B3LYP-D4/C-PCM with 12 explicit outer waters gives aqueous [GaF(H2O)5]²⁺ (octahedral, singlet) a mean bond length ⟨Ga–F⟩ of 1.899 Å, an average Ga–OH₂ bond length of 2.002 Å, a number of H-bonds donated to outer-shell waters of 10 and a number of H-bonds accepted from outer-shell waters of 2.